DFT results

At the hybrid DFT (HSE06) level, Cu2NiSiTe4 (I-42m) shows a calculated Eg of 0.0 eV.